DFT results

1. amorphous HfO2 with 6.7 OH per nm², reaction [C4H9O3P]H* + Hf(NMe2)4 → [C4H9O3P]Hf(NMe2)3* + HNMe2 (Hf(NMe2)4 = tetrakis(dimethylamido)hafnium) at a full inhibitor layer of butylphosphonic acid (bound by BuPO3H2 + OH* → PC4H10O3* + H2O; 3.3 per nm²), less one molecule per cell,, 1.19 nm² cell: r2SCAN+rVV10 (remark: not checked against measurements; one patch of a glass that a learned potential made) reaction energy (from the separated reactants to the adsorbed products) -2.03 eV, reaction energy (from the separated reactants to the separated products) -1.02 eV
2. non-crystalline Si<sub>3</sub>N<sub>4</sub> with 4.3 surface NH<sub>2</sub> and 4.3 surface NH per square nanometer, reaction N-H* + HfCp(OMe)3 → N-Hf(C5H5)(OMe)2* + MeOH (HfCp(OMe)3 = (cyclopentadienyl)trimethoxohafnium), simulation cell cross-section 1.16 nm²: r2SCAN+rVV10 (remark: not checked against measurements; its edge-sharing tetrahedra may be unusually reactive; one patch of a glass that a learned potential made; the slab has a lower form) reaction energy (from the separated reactants to the adsorbed products) -0.62 eV, reaction energy (from the separated reactants to the separated products) -0.13 eV, desorption energy of the gaseous product 0.50 eV
3. the reaction CH3C(C)CH3* → CH3C(C)CH2* + H* on Rh(111): RPBE//rev-vdW-DF2 (remark: not checked against measurements) reaction energy (each species adsorbed separately) 0.20 eV
4. reaction Mo((CH3)3CNH)((CH3)3CN)(NH3)* → Mo((CH3)3CN)2(NH3)* + H* on Mo/N-terminated β-Mo2N(001): rev-vdW-DF2 (remark: this method puts whole depositions too far uphill; the program warned about an electronic state) reaction energy (each species adsorbed separately) -0.17 eV
5. hydroxylated monoclinic ZrO<sub>2</sub> (-111) surface with a bridging OH density of 4.5 nm⁻², reaction O-H* + HfCp2Me2 → O-Hf(C5H5)Me2* + CpH (HfCp2Me2 = bis(cyclopentadienyl)dimethylhafnium), simulation cell cross-section 1.33 nm²: HSE06-D3(BJ)//r2SCAN+rVV10 (remark: not checked against measurements) reaction energy (from the separated reactants to the adsorbed products) -1.55 eV, reaction energy (from the separated reactants to the separated products) -0.82 eV, reaction energy (from the separated reactants to the separated products, with the surface annealed) -1.12 eV, desorption energy of the gaseous product 0.73 eV
6. step in which adsorbed CHCHCHCCCHO and adsorbed O react to give adsorbed CCHCHCCCHO and adsorbed OH on Ir(211): rev-vdW-DF2 (remark: not checked against measurements) reaction energy (each species adsorbed separately) -0.06 eV
7. the reaction SiH3OCH(CH2N(CH3)2)(CH3)* → dmap* + SiH3* on Ni/Si-terminated NiSi(111), dmap: 1-dimethylamino-2-propoxide: rev-vdW-DF2 (remark: not checked against measurements) reaction energy (each species adsorbed separately) -1.17 eV
8. step in which adsorbed MoF<sub>5</sub> and adsorbed Si react to give adsorbed MoF<sub>4</sub> and adsorbed SiF on Mo(110): r2SCAN+rVV10//rev-vdW-DF2 (remark: this method puts whole depositions too far uphill) reaction energy (each species adsorbed separately) -0.77 eV
9. 7 at.% F-doped silica glass (SiOF) modeled as Si<sub>36</sub>F<sub>8</sub>O<sub>68</sub>, reaction Si-F + HF → Si-F + HF of one molecule with one Si-F bond, lowest value found among bonds of this type: r2SCAN on r2SCAN+rVV10 geometries (remark: the same calculation in r2SCAN+rVV10 missed its lab check on reaction energies; the glass is a bond-switching model; an exchange, so it measures only a rearrangement of the glass) reaction energy (from the free gas and the empty glass, with the by-product removed to the gas, negative if favourable) 0.00 eV
10. loss of a C atom from CH<sub>3</sub>C* to the Si-terminated Mo<sub>3</sub>Si(110) surface, leaving CH<sub>3</sub>* + C*: RPBE//rev-vdW-DF2 (remark: not checked against measurements) reaction energy (each species adsorbed separately) 0.78 eV
11. C–H activation step 1,3-CHD(ad) → c-CH<sub>2</sub>CHCHCHCHCH(ad) + H(ad) on nickel (111), chd: 1,3-cyclohexadiene: r2SCAN+rVV10//rev-vdW-DF2 (remark: not checked against measurements) reaction energy (each species adsorbed separately) -0.64 eV
12. cyclo[CH(O)CHCHCHCH]* → C5H5* + O* on the Ru(10-15) surface: rev-vdW-DF2 (remark: not checked against measurements) reaction energy (each species adsorbed separately) -1.47 eV
13. splitting of surface-bound RuF4 into adsorbed RuF3 and one fluorine adatom on the aluminum-terminated (100) face of RuAl precovered with 4.7 iodine atoms per square nanometer, surface cell area 1.07 nm²: rev-vdW-DF2 (remark: this method puts whole depositions too far uphill) reaction energy (each species adsorbed separately) -0.90 eV
14. Al(CH<sub>3</sub>CH(CH<sub>2</sub>)CH<sub>3</sub>)2* + NiCl<sub>2</sub>* → Al(CH<sub>3</sub>CH(CH<sub>2</sub>)CH<sub>3</sub>)2Cl* + NiCl* on the Al/Ni-terminated NiAl(110) surface: RPBE//rev-vdW-DF2 (remark: this method puts whole depositions too far uphill) reaction energy (each species adsorbed separately) 0.07 eV
15. amorphous SiO<sub>2</sub> with 4.1×10¹⁴ OH/cm², reaction [C4H12NSi]* + Mo(C6H6)2 → [C4H12NSi]Mo(C6H6)* + C6H6 at a full inhibitor layer of bis(dimethylamino)dimethylsilane (bound by SiMe2(NMe2)2 + H* → SiC4H12N* + C2H7N; 2.1 per nm²), less one molecule per cell,, simulation cell cross-section 1.45 nm²: HSE06-D3(BJ)//r2SCAN+rVV10 (remark: not checked against measurements; a structure isn't fully relaxed; one patch of a glass that a learned potential made; the reference layer relaxed to a lower form; the slab has a lower form) reaction energy (from the separated reactants to the adsorbed products) 1.28 eV, reaction energy (from the separated reactants to the separated products) 1.87 eV
16. loss of one Cl atom from adsorbed SiClN(CH<sub>3</sub>)<sub>2</sub> to the surface, forming SiN(CH<sub>3</sub>)<sub>2</sub>* and Cl*, on Si-terminated TaSi<sub>2</sub>(10-12): rev-vdW-DF2 (remark: not checked against measurements) reaction energy (each species adsorbed separately) -0.10 eV
17. reaction CoCp(CO)* → Co(Cp)* + CO* on Co(0001): RPBE//rev-vdW-DF2 (remark: this method puts whole depositions too far uphill) reaction energy (each species adsorbed separately) 0.03 eV
18. CHC* ⟶ C2* + H* at the Si-terminated (011) facet of PtSi (lattice constants b < a < c): RPBE//rev-vdW-DF2 (remark: not checked against measurements) reaction energy (each species adsorbed separately) 1.04 eV
19. amorphous SiBCN with 8% H (modelled as Si28B24N54C8H10), reaction B-C + H2 → B-H + H-C of one molecule with one B-C bond, at one 1.64 Å bond picked for a low transition state, with the attacked B bonded to 1 N and 2 C, and the leaving C to 2 B and 2 Si at angles of 91°, 117° and 121° to the bond: r2SCAN on r2SCAN+rVV10 geometries (remark: the same calculation in r2SCAN+rVV10 missed its lab check on reaction energies; the glass is a bond-switching model; this glass's gap and easiest reactions may be those of defects) reaction energy (from the free gas and the empty glass, negative if favourable) -1.03 eV
20. SiF<sub>2</sub>I* → SiFI* + F* on C49 TiSi<sub>2</sub>(021) (Si-terminated, a < c < b setting): RPBE//rev-vdW-DF2 (remark: not checked against measurements; a pose with a barely broken bond is lower) reaction energy (each species adsorbed separately) 0.04 eV
21. amorphous Ta<sub>2</sub>O<sub>5</sub> with 4.7×10¹⁴ OH/cm², reaction O-H* + MoO2Br2 → O-MoOBr2(OH)*, simulation cell cross-section 1.27 nm²: HSE06-D3(BJ)//r2SCAN+rVV10 (remark: not checked against measurements; one patch of a glass that a learned potential made; other bonds change too; the slab has a lower form) reaction energy (from the separated reactants to the adsorbed products, with the surface annealed) -1.71 eV
22. amorphous WO<sub>3</sub> slab with a surface OH density of 4.1 per nm², modeling the native oxide on tungsten, reaction O-H* + MoO2Cl2 → O-MoOCl2(OH)*, simulation cell cross-section 1.46 nm²: r2SCAN+rVV10 (remark: not checked against measurements; one patch of a glass that a learned potential made) reaction energy (from the separated reactants to the adsorbed products) -0.85 eV
23. SiI<sub>2</sub>N(CH<sub>3</sub>)<sub>2</sub>* → N(CH<sub>3</sub>)<sub>2</sub>* + SiI<sub>2</sub>* on Si-terminated tetragonal WSi<sub>2</sub>(112): optB88-vdW//rev-vdW-DF2 (remark: not checked against measurements; a pose with a barely broken bond is lower) reaction energy (each species adsorbed separately) -0.05 eV
24. the reaction CH3N(CH)N* → CH3NN* + CH* on Pt(111): RPBE//rev-vdW-DF2 (remark: not checked against measurements) reaction energy (each species adsorbed separately) -0.71 eV